DFT results

r²SCAN+rVV10 predicts that polar orthorhombic (Pca21) Hf0.5Zr0.5O2 with Sc on 6.25% of the cation sites and compensating vacancies on 1.56% of the O sites (film orientation (111), biaxial strain +3%, one Hf15Zr15Sc2O63 SQS, switching path: uniform, via Pbcm, oxygen through the cation planes) (remark: this method missed its lab check; real films switch at far lower fields) has an intrinsic coercive field from the path's steepest slope (forward) of 17.3 MV/cm and an intrinsic coercive field from the path's steepest slope (backward) of 17.8 MV/cm.

r²SCAN+rVV10 predicts that polar orthorhombic (Pca21) ZrO2 with Yb on 18.8% of the cation sites and compensating vacancies on 4.69% of the O sites (fully relaxed, single Zr26Yb6O61 SQS) (remark: the polar phase is strongly distorted) has an effective coordination number of Yb of 6.8, a mean bond length of Yb of 2.272 Å, an effective coordination number of Zr of 6.5, a mean bond length of Zr of 2.137 Å, an effective coordination number of O of 3.4 and a mean bond length of O of 2.156 Å.

HSE06 hybrid DFT gives interstitial O in amorphous InGaZnO4 (cooled at 270 K/ps) (at a site where it rests at charge 0 as a peroxide ion, with O bonded to Ga at 1.95 Å, Zn at 2.02 Å, and O bonded to Zn at 1.95 Å, In at 2.15 Å) (remark: a learned potential made the glass; not checked against measurements, and a related check on crystals missed; one site in one model) a transition level above valence band (0/-2) of 1.54 eV.

HSE06 hybrid DFT predicts that charge-compensated Mg-doped tetragonal HfO2 (P42/nmc) with Mg on 6.25% of cation sites and vacancies on 3.12% of O sites (fully relaxed, single Hf30Mg2O62 SQS) (remark: not checked against measurements; the tetragonal cell is distorted, and is tetragonal only on average) has a shortest edge of the pseudocubic cell of 5.074 Å, a middle edge of the pseudocubic cell of 5.074 Å and a longest edge of the pseudocubic cell of 5.150 Å.

HSE06 + Boltzmann transport with a constant mean free path gives Al9 Sr5 in #166 (crystal structure from r2SCAN) (remark: the same calculation in r2SCAN missed its lab check; so anisotropic that a polycrystal's value can lie far from the mean) an apparent carrier density from the size of the mean Hall coefficient at 295 K of 1.01 ×10²² cm⁻³ and a Hall mobility at 295 K per nm of mean free path of 2.31 cm²/(V s).

TASK on r²SCAN+rVV10 geometries predicts that a T-phase (P4mm) BaTiO3 (001) layer between two grounded Pt (001) contacts (17 cation planes thick, ending in BaO, fcc Pt strained to fit the film, abrupt single-domain model) (remark: the same calculation in HSE06 missed its lab check) has an electron barrier (interface that the polarization points away from) of 0.76 eV, an electron barrier (interface that the polarization points toward) of 1.27 eV, a hole barrier (interface that the polarization points away from) of 1.87 eV and a hole barrier (interface that the polarization points toward) of 1.36 eV.

HSE06-D3(BJ)//r²SCAN+rVV10 gives the etch step (*O)SiF3 + CF4(g) → *OCF3 + SiF4(g) (CF4 breaking the last Si-O back bond; once the site has reacted with 2 HF) on α-cristobalite SiO2(101) surface with a coverage of 4.9 F/nm² (cell area 1.63 nm²) a calculated gap of the thin slab with its surface states (before the step) of 8.10 eV, a highest occupied level of the slab (before the step, relative to vacuum) of -10.12 eV, a lowest unoccupied level of the slab (before the step, relative to vacuum) of -2.02 eV, a calculated gap of the thin slab with its surface states (at the transition state) of 3.80 eV, a calculated gap of the thin slab with its surface states (after the step, with any gaseous product gone) of 8.12 eV and a highest occupied level of the slab (after the step, with any gaseous product gone, relative to vacuum) of -10.1 eV.

HSE06 hybrid DFT gives sudburyite (PdSb) in P63/mmc (r2SCAN structure) a product ρλ of resistivity and mean free path (constant mean free path, along a) of 10.2 ×10⁻¹⁶ Ω m², a product ρλ of resistivity and mean free path (constant mean free path, along c) of 10.4 ×10⁻¹⁶ Ω m² and a product ρλ of resistivity and mean free path (constant mean free path, from the conductivity's mean over directions) of 10.3 ×10⁻¹⁶ Ω m².

HSE06 hybrid DFT predicts that substitutional Na on the Ga site in wurtzite GaN has a distance from the Na atom to its nearest neighbour, N (charge -2) of 2.16 Å and a displacement of the Na atom from the lattice site (charge -2) of 0.00 Å.

r²SCAN-D4//ωB97X-D3(BJ) gives the gas-phase ligand-exchange reaction Si(OCH3)4 + Al(CH3)3 → Si(CH3)(OCH3)3 + Al(CH3O)(CH3)2 (remark: not checked against measurements) a reaction enthalpy at 298 K of -30.8 kJ/mol.

rev-vdW-DF2 predicts that subsurface interstitial F under the Si-terminated NiSi2(111) surface (2.0 F atoms/nm², most stable site up to 2.58 Å deep) (remark: this method missed its lab check on pure metals) has an absorption energy (F taken from gaseous HF minus ½ H2, negative if exothermic) of 1.95 eV and an energy relative to F on the surface of 3.48 eV.

r²SCAN+rVV10 gives one HCl molecule in amorphous SiCN:H with a hydrogen content of 39 at.% (simulation cell Si36N22C28H54) (solute at rest in its lowest-energy site in one amorphous cell, centred 2.79 Å from the nearest atom of the solute-free host, minimum solute–host separation r(H–H) = 1.54 Å) (remark: the glass is a bond-switching model; for the intact gas, which may also react with the glass) a Bader charge of the molecule of -0.05 e, a bond length in the molecule of 1.312 Å, a largest displacement of an atom of the glass of 0.07 Å and a strain energy of the glass of 0.02 eV.

PBEsol ΔSCF on r²SCAN+rVV10 geometries predicts that a surface Si atom (bonded to O and 2 Si, and to N of the adsorbate; 1.4 Å below the adsorbate-free surface's top heavy atom) beside reacted Sn(NMe2)4 (split into C6H19N3Sn (with H from the slab, on Si) and C2H6N (on Si)) on OH- and H-passivated Si(100)-2×1 (one of each per dimer, OH lining one side of the row and H the other) (at a coverage of 0.85/nm²) (remark: its lab check passed, but had no case like this; other products may be lower) has a core-level Si 2p3/2 binding energy (from the vacuum level of the adsorbate-free surface, calibrated to one measured line) of 104.91 eV and a core-level Si 2p3/2 binding-energy shift (relative to the substrate's own line) of 1.20 eV.

DFT-LDA gives single-layer SnS with the SnS structure (zigzag-direction strain of +2%, laterally clamped, geometry optimization from a polar state) (remark: not checked against measurements; the polar form has no barrier to reversal; another form is lower than the polar one) a calculated band gap of 1.13 eV.

r2SCAN meta-GGA predicts that Li1 O3 Ta1 in #161 (LiNbO3-type phase, stretched in the [10-1-1] direction under uniaxial stress conditions) has a transverse strain (perpendicular to the load and to [-12-10], at 10% tensile strain) of -1.9 % and a transverse strain (perpendicular to the load and to [-12-10], at 12.5% tensile strain) of -2.1 %.

r2SCAN meta-GGA predicts that a Ga atom (neighbours O at 1.83, 1.85, 1.86 and 1.88 Å; nearest metal Ga at 2.94 Å; 3.86 Å from the defect) at an O vacancy holding two H (charge +1; as one H on metal and a hydroxyl; the missing O was bonded to 3 Ga; nearest metals Ga at 1.9 Å, Ga at 1.9 Å, Ga at 2.5 Å, Ga at 3.3 Å and Ga at 3.5 Å) in glassy Ga2O3 (remark: not checked against measurements; a learned potential made the glass; this method's Ga and In couplings were 30 to 70% too small in two measured radicals; the isotropic part lacks core polarization; this form is never the stable one in HSE06) has an isotropic ⁶⁹Ga hyperfine coupling of 113 MHz, a principal ⁶⁹Ga hyperfine value (smallest in size) of 109 MHz, a principal ⁶⁹Ga hyperfine value (middle in size) of 110 MHz and a principal ⁶⁹Ga hyperfine value (largest in size) of 120 MHz.